Compound, Space group, Case, Functional, Remark, Result
orthorhombic hafnium disilicide (HfSi2), "Cmcm, orthorhombic", "Cl incorporated on the Si sublattice (ClSi), Wyckoff 4c site of Si, shortest interatomic distance 2.58 Å (to Si)", PBEsol + defect scattering theory, not checked against measurements, isotropic average of the dilute-limit defect resistivity per at.% 41.5 μΩ cm per at.%
"hydroxylated wurtzite ZnO(10-10), with 3.0 terminal OH, 3.0 bridging OH and 3.0 H2O per nm²", -, surface O atom (bonded to 3 Zn; accepting an H bond from O; 1.6 Å below the surface's top heavy atom; one of 4 alike), PBEsol ΔSCF on r2SCAN+rVV10 geometries, -, "O 1s ionization potential (IP, relative to vacuum, aligned to one experimental line) 534.84 eV; XPS chemical shift of O 1s from the substrate component -0.21 eV"
low quartz (silicon(IV) oxide), -, "S incorporated on the O sublattice complexed with Ge incorporated on the Si sublattice (SO–GeSi), net charge 0 e", r²SCAN, such values missed their lab check, "initial-state O 1s core-level binding-energy shift relative to the perfect crystal (single atom 2.3 Å from the defect center, lower value of the 2 inequivalent sites at that distance) 0.02 eV; O 1s BE(defective) − BE(pristine), initial state only, single atom, higher-valued of 2 kinds of site at 2.3 Å from the defect centre 0.10 eV; initial-state O 1s core-level binding energy shift relative to the pristine crystal for an atom 2.4 Å from the defect center 0.23 eV; initial-state Si 2p core-level binding energy shift relative to the pristine crystal for an atom 2.6 Å from the defect center 0.11 eV; initial-state O 1s core-level binding energy shift relative to the pristine crystal for an atom 3.1 Å from the defect center 0.05 eV; initial-state Si 2p core-level binding energy shift relative to the pristine crystal for an atom 3.2 Å from the defect center -0.03 eV"
Zr3O, R32, r2SCAN structure, HSE, -, "product of bulk resistivity and electron mean free path for current along a, with constant mean free path 64.1 ×10⁻¹⁶ Ω m²; ρλ along the c axis at constant λ 30.2 ×10⁻¹⁶ Ω m²; resistivity scaling figure of merit ρλ (constant-λ approximation, from orientation-averaged σ) 46.7 ×10⁻¹⁶ Ω m²"
(0001) face of ruthenium with 0.25 monolayer of atomic oxygen in a (2×2) superstructure on threefold hcp sites, -, "reaction H2S → SH* + H* (dissociative adsorption), 1.01 nm² supercell", r2SCAN+rVV10, -, d(H–S) at the TS (bond cleaved) 1.63 Å; lower bound on the size of the imaginary frequency along the reaction coordinate at the TS 1134 cm⁻¹
bare W(110) versus amorphous Si3N4 with 4.3 NH2 and 4.3 NH per nm², -, "initial uptake of bis(tert-butylimido)bis(dimethylamido)molybdenum after the inhibitor trimethoxy(propyl)silane (100 Pa; a layer with a one-molecule gap in each cell wherever it stays), precursor at 10 Pa", transition-state theory on rev-vdW-DF2//r2SCAN+rVV10 (no better than guessing on published processes), "this method missed its lab check on sticking probabilities; first steps on ideal surfaces, not a film's selectivity; one patch of a glass that a learned potential made; the limits are for a further step that takes 1 s or no time; the slab has a lower form; this approach missed its lab check on selectivity", "log10 uptake-rate ratio, W(110) over Si3N4, at 150 °C (lower bound) 0.1; upper bound for the uptake rate on W(110) relative to that on Si3N4, as log10, at 150 °C 6.9"
reaction Ru(chd)(CO)* → Ru(chd)* + CO* on Al-terminated RuAl(100), -, "chd: 1,3-cyclohexadiene", harmonic transition-state theory on rev-vdW-DF2, this method missed its lab check on barriers; the saddle has no imaginary mode on a rigid slab, "200 °C forward rate constant, log10(k/s⁻¹) -4.6; 300 °C forward rate constant, log10(k/s⁻¹) -1.6; 400 °C forward rate constant, log10(k/s⁻¹) 0.4; base-10 logarithm of the per-site reverse rate constant in s⁻¹ at 300 °C and unit coverages 7.4"
reaction Ti(N(CH3)2)4* → Ti(CH3NCH2)(N(CH3)2)3* + H* on Al-terminated Al3Ti(110), -, -, harmonic transition-state theory on r2SCAN+rVV10//rev-vdW-DF2, "the same calculation in rev-vdW-DF2 missed its lab check on barriers; the barrier may be too low, as DFT didn't follow the whole path", "200 °C forward rate constant, log10(k/s⁻¹) 0.7; 300 °C forward rate constant, log10(k/s⁻¹) 3.0; 400 °C forward rate constant, log10(k/s⁻¹) 4.6; base-10 logarithm of the per-site reverse rate constant in s⁻¹ at 300 °C and unit coverages 3.1; log10 of the reaction probability per gas-surface collision at 300 °C -6.1"
gas-phase reaction V(iPr)Cl3 → VCl3 + iPr, -, -, a collision-limit estimate on PBE0-D3(BJ), not checked against measurements, upper limit of log10 k∞ (k∞ in s⁻¹) at 200 °C 2.7; upper limit of log10 k∞ (k∞ in s⁻¹) at 300 °C 5.6; upper limit of log10 k∞ (k∞ in s⁻¹) at 400 °C 7.6
Ca-Zr co-doped wurtzite GaN with 8.33% Ca and 8.33% Zr on the cation sites, -, "(0001) thin film under +2% biaxial strain, one quasirandom Ga40Ca4Zr4N48 supercell, monodomain state", r²SCAN, the same calculation in r2SCAN+rVV10 missed its lab check, "out-of-plane d33,f of a substrate-clamped film 5.53 pm/V"
free-standing (110) slab of polar orthorhombic (Pca21) ZrO2 with 8 cation layers, -, "polar axis along c, 1 O replaced by NH on each surface per 37 Å² cell", LDA on r2SCAN+rVV10 geometries, not checked against measurements; sensitive to the arrangement of H, absolute difference in E_vac between the top and bottom surfaces 0.01 eV
amorphous InGaZnO4 (6.9 OH/nm²), -, "etch step *In + *OH + HF(g) + HF(g) → *In-F + HF(g) + H2O(g) (HF turning OH into H2O, with a second HF as the proton's relay, with its F going to In), 1.16 nm² supercell", RPBE//r2SCAN+rVV10, "not checked against measurements; a higher saddle may lie on the way; one patch of a glass that a learned potential made; the saddle covers only a later part of the step; the saddle covers only part of the step; the surface is metastable, as it has a lower form", reverse activation energy from the adsorbed products 0.10 eV
OH-terminated amorphous Al2O3 (7.2 OH nm⁻²), -, "MoOCl4 adsorbed on a full inhibitor layer of aniline (bound by aniline + OH* → C6H6N* + H2O; 4.5 per nm²), less one molecule per cell,, surface cell area 1.11 nm²", r2SCAN+rVV10, one patch of a glass that a learned potential made; the slab has a lower form, nearest-neighbour distance from the molecule's O to inhibitor H 2.02 Å; shortest distance from the molecule's Cl to the surface's Al 2.40 Å; h(Mo) of the precursor above the uppermost heavy atom of the unperturbed layer -0.8 Å; net Bader charge on the adsorbed molecule -0.86 e
a 3-layer stack of WSe2 in AbA BcB CaC stacking, -, "sites lettered from the bottom, anions in capitals, in an applied vertical field D/ε0, positive upward, atoms held fixed, steps are vacuum above minus below, without the applied field's own drop", r2SCAN+rVV10, not checked against measurements, potential step at an applied field of 2 V/nm 3232.1 mV
the gas-phase reaction Mo(cyclo[CH2CHCHCHCHCHCH])(CO)2 + B(OH)(OSiH3)2 → MoH(cyclo[CH2CHCHCHCHCHCH])(OB(OSiH3)2)(CO)2, -, second reactant: a molecular model of boron's hydroxyl; surface modeled: silica, ωB97X-D3(BJ), -, entropy of reaction at 298 K and 1 bar -192.1 J/(mol K); zero-point energy difference (products minus reactants) -3.3 kJ/mol
gaseous tris(tert-butyl)aluminium (Al(tBu)3), -, "Al atom (bonded to 3 C), isolated molecular species", r2SCAN on r2SCAN+rVV10 geometries, -, Al Bader charge (ground state) 2.18 e; Bader charge of Al with the core hole (hole charge included) 2.05 e
GaN capped with SiO2 on its polar surfaces, -, N atom (bonded to 1 H at 1.02 Å and 3 Ga at 1.93 Å; 0.9 Å into the GaN from the interface at the N face (000-1) of GaN) in a stack, r2SCAN ΔSCF on HSE06 geometries, atoms' shifts narrowly missed their lab check; one small model of the interface, N 1s binding energy shift relative to the average inside the GaN layer 0.60 eV
"orthorhombic antipolar ZrO2 (space group No. 61, Pbca) containing aluminum on 6.25% of its cation sites and charge-balancing oxygen vacancies on 1.56% of its O sites", -, "polar-phase (001) in-plane lattice, ε∥ = -1%, this phase in its lowest-energy epitaxial orientation, single quasirandom Zr30Al2O63 supercell", HSE06 on r2SCAN+rVV10 geometries, not checked against measurements, "HOMO energy relative to the polar Pca2_1 film, anion-aligned -0.07 eV; conduction-band offset relative to the polar Pca21 film (anion-aligned) 0.07 eV"
dissociative electron attachment to gas-phase AlH(NiPr2) forming NiPr2⁻ and AlH, -, -, ωB97M-V//ωB97X-D3(BJ), not checked against measurements, "Eth (thermochemical, 0 K) 1.50 eV"
GaN capped with Si3N4 on its polar surfaces, -, "N vacancy (charge -1; 3.7 Å into the amorphous Si3N4 from the interface at the Ga face (0001) of GaN; nearest its centre are Si at 0.8 Å, Si at 1.9 Å and Si at 2.1 Å) in a stack", PBEsol on HSE06 geometries, atoms' shifts narrowly missed their lab check; one small model of the interface; includes a wider rearrangement of the stack; atoms move off their sites, "defect-induced ΔEB(Si 2p) (initial state, one atom 3.3 Å from the defect center, higher of 2 distinct values there) -0.36 eV; defect-induced initial-state Si 2p CLS of a single atom at 3.4 Å from the centre of the defect -0.34 eV; defect-induced N 1s XPS binding energy shift in the initial-state approximation for the one atom of the lower-valued of 2 types located 3.5 Å from the center of the defect -0.46 eV; defect-induced ΔEB(N 1s) (initial state, one atom 3.5 Å from the defect center, higher of 2 distinct values there) -0.31 eV"
OH-terminated amorphous HfO2 (6.7 OH nm⁻²), -, "reaction O-H* + BCl3 → O-BCl2* + HCl, supercell area 1.19 nm², p_gas = 10 Pa", transition-state theory on rev-vdW-DF2//r2SCAN+rVV10, this method missed its lab check on sticking probabilities; one patch of a glass that a learned potential made; the products lie above the transition state; the saddle covers only an earlier part of the step; with estimated vibrations, log10 of the reaction probability per surface collision at 250 °C 0.0
N in place of O at the 180° domain wall on (110) in polar orthorhombic (Pca21) HfO2, -, "with the tetragonal pattern reversed and the polar layers in register, charge -1, defect at (0.25, 0.75, 0.25) of the non-polar parent's cell, 3-fold O site, one defect per 73 Å² of wall, wall moving with oxygen crossing the cation plane", r2SCAN+rVV10, not checked against measurements; depends on the cell's width, total barrier to moving the same area of domain wall with no defect present 0.264 eV
free-standing (101) slab of polar orthorhombic (Pca21) Hf0.5Zr0.5O2 with 8 cation layers, -, "c-axis polarization, Hf and Zr occupying alternate planes, 1×2 lateral cell, adsorbed OH⁻ on the positive face and H⁺ on the negative face, each at a coverage of 3 per 74 Å²", PBEsol on r2SCAN+rVV10 geometries, not checked against measurements; sensitive to the arrangement of H, vacuum level on the side the polarization points toward minus that on the opposite side 0.89 eV
the gas-phase reaction Ru(EtCp)(dmpd) + HF → Ru(dmpd)F + EtCpH, -, "dmpd: 2,4-dimethylpentadienyl", transition-state theory on PBE0-D3(BJ), not checked against measurements; the saddle lies below the separated products; the barrier from the reactants' complex may be much higher, log10 of the reaction frequency per molecule (s⁻¹) in 100 Pa of co-reactant at 200 °C -12.7; log10 of the reaction frequency per molecule (s⁻¹) in 100 Pa of co-reactant at 300 °C -9.4; log10 of the reaction frequency per molecule (s⁻¹) in 100 Pa of co-reactant at 400 °C -7.6
HCHO adsorbed on bare NiAl(110), -, "coverage 1.08 per nm², intact", r2SCAN+rVV10, -, length of the shortest adsorbate-to-surface C-Ni bond 1.93 Å; length of the shortest adsorbate-to-surface O-Al bond 1.91 Å; maximum change in C–O bond length upon adsorption 0.262 Å; maximum change in C–H bond length upon adsorption -0.020 Å
an isolated pair of neutral Na and Cu atoms, -, "lowest electronic state found, classical scattering by the repulsive part of the potential, by centre-of-mass energy", scalar-relativistic r2SCAN, not checked against measurements, momentum-transfer cross section at 100 eV 2.72 Å²; momentum-transfer cross section at 300 eV 1.59 Å²; momentum-transfer cross section at 1000 eV 0.750 Å²; momentum-transfer cross section at 3000 eV 0.345 Å²
CCCC adsorption on Ru/Si-terminated CsCl-type RuSi(110), -, -, rev-vdW-DF2, the surface itself rearranges, "d(C_ads–Si_surf), shortest 1.86 Å; d(C_ads–Ru_surf), shortest 2.08 Å; d_max(C-C) within the adsorbate 1.39 Å"
the gas-phase dissociation WCl2Br → WCl2 + Br, -, -, CCSD(T)//ωB97X-D3(BJ), not checked against measurements; a ground state's spin is unsure, energy required to break the bond at T = 0 K 3.75 eV
beryllium–iron neutral-atom pair in isolation, -, "lowest-energy state found, with respect to the isolated atoms", scalar-relativistic Hartree-Fock, not checked against measurements, interaction energy at a separation of 0.8 Å 50.08 eV; interaction energy at a separation of 0.9 Å 31.70 eV; interaction energy at a separation of 1 Å 21.28 eV; interaction energy at a separation of 1.1 Å 15.04 eV; interaction energy at a separation of 1.2 Å 11.00 eV; interaction energy at a separation of 1.3 Å 8.027 eV
HfSiO4, I41/amd, "Si on Hf's site, charge +2, spin 1, about C1 symmetry, nucleus: Si with 4 O at 1.57 to 1.67 Å, 3.29 Å from the atom with the most spin", DD-PBE0 on HSE06 geometries, "a lower, rearranged state exists", spin density integrated over the atom's Voronoi cell -0.014 electrons
the aqueous cleavage of the Si-N bond of Si(NHSiH3)2(NH2)-NH2 (a cluster model of silicon nitride) by HF with H3O⁺, -, "3 further explicit waters, etchant at 1 mol/L, its parts already together, associative path", ωB97M-V/C-PCM//B3LYP-D4, "this method missed its lab check; no saddle was found, so a constrained structure stands in for it", "ΔG(TS3, Si–N cleavage) vs. separated reactants at 25 °C -74.7 kJ/mol"
gas-phase electron-impact dissociative ionization TiCl4(NH3) + e⁻ → Cl⁺ + TiCl3(NH3) + 2e⁻, -, -, PBE0-D3(BJ)//ωB97X-D3(BJ), not checked against measurements, "Eth (thermochemical, 0 K) 16.17 eV"